Calculated properties

PBEsol+DMFT run on LiNbO3-type ZnTiO3 (R3c) finished: largest screened d-shell local moment in the paramagnetic phase = 0.031 μB, maximum equal-time d-shell moment = 1.169 μB
MACE-MPA-0 (machine-learned potential) run on Ir4Co5Ni (P-6m2) finished: shear modulus (VRH average) = 124.0 GPa, VRH Young's modulus = 321.8 GPa, C11 = 504.5 GPa, C12 = 208.3 GPa, C13 = 147.6 GPa, C33 = 394.5 GPa
PBEsol run on Pr2Ti2O5S2 (I4/mmm) finished: formation energy per atom = -2.97 eV atom⁻¹
MS-B86bl run on Co5Cu4 (I4/mmm) (remark: doubtful: it includes the strain energy of another functional's geometry) finished: formation energy per atom = 0.06 eV atom⁻¹
SevenNet-l3i5 (machine-learned potential) run on Ga7AlP4As4 (R3m) finished: shear modulus (VRH average) = 34.38 GPa, VRH Young's modulus = 87.76 GPa, C11 = 119.3 GPa, C12 = 44.72 GPa, C13 = 34.30 GPa, C33 = 123.7 GPa
r2SCAN+rVV10 run on Sn2ZrSe5Te (P3m1), on the lattice of Sn2TiSe5Te finished: density of states within about 0.2 eV of the Fermi energy = 0.146 states/eV per atom
r²SCAN run on Pt3AgCu4 (Pmm2) finished: calculated E_gap = 0.00 eV
PBEsol+DMFT run on MnAu6Ag2 (C2/m), +2.4% biaxial strain in the (100) plane finished: calculated E_gap = 0.00 eV
r²SCAN run on ZrTiVN3 (P3m1), (11-20) in-plane biaxial strain of -4.5% finished: density of states within about 0.2 eV of the Fermi energy = 0.548 states/eV per atom, strain energy = 74.40 meV atom⁻¹, average in-plane stress (tensile positive) = -26.31 GPa
r²SCAN run on C16H10ZnN4O2 (P-1), at 4 GPa (remark: doubtful) finished: electron band mass = 5.16 m₀
rSCAN run on CsBaTeF (P4/nmm) finished: calculated direct band gap = 1.579 eV
PBEsol run on Zr2S (P63/mmc), at 5 GPa finished: average volume per atom = 19.0 A^3/atom